Computed values

- Sc2Ni2Sn (P4/mbm), +0.75% uniaxial strain along [001]: GGA-PBE electronic density of states near the Fermi level (within about 0.2 eV) 0.717 states/eV per atom, ΔE vs. the undeformed cell 0.239 meV atom⁻¹, longitudinal stress in uniaxial tension (+) or compression (−) 0.574 GPa
- ordered Sn₀.₅Ge₀.₅O₂ (P2₁/c), +3% (001) biaxial strain: HSE06@PBE computed minimum direct band gap 2.170 eV